Calculated properties

With r²SCAN+rVV10, we obtain for a free-standing (111) film of 5 cation layers cut from polar orthorhombic (Pca21) ZrO2 (polar axis c, with 1 × (O replaced by 2 Cl) on each face per 46 Å² cell) (remark: not checked against measurements; it may have no barrier to the lower form; only metastable) a polar displacement at the film center normalized to the bulk value (along the bulk polar direction) of 62 %, a mid-film cation–anion polar displacement (in-plane magnitude) of 0.179 Å and a polar shift of the cation sublattice against the anion sublattice at the slab center, toward the positive face of 0.060 Å.

Calculations on a free-standing (111) film of 5 cation layers cut from polar orthorhombic (Pca21) Hf0.5Zr0.5O2 (polar axis c, Hf and Zr in alternate planes, with 3 NH3 taken up on each face per 45 Å² cell) with r²SCAN+rVV10 (remark: not checked against measurements) yield a polar displacement at the film center normalized to the bulk value (along the bulk polar direction) of 83 %, a mid-film cation–anion polar displacement (in-plane magnitude) of 0.239 Å and a polar shift of the cation sublattice against the anion sublattice at the slab center, toward the positive face of 0.071 Å.

With r²SCAN+rVV10, we obtain for a polar o-phase (Pca21) HfO2 (101) film with 8 layers of metal ions and vacuum on both sides (polar c axis, 1×2 supercell, 3 F⁻ adsorbed on the positive surface and as many O replaced by F on the negative surface per 73 Å² cell) (remark: not checked against measurements) a polar displacement at the film center normalized to the bulk value (along the bulk polar direction) of 134 %, a mid-film cation–anion polar displacement (in-plane magnitude) of 0.237 Å and a polar shift of the cation sublattice against the anion sublattice at the slab center, toward the positive face of 0.304 Å.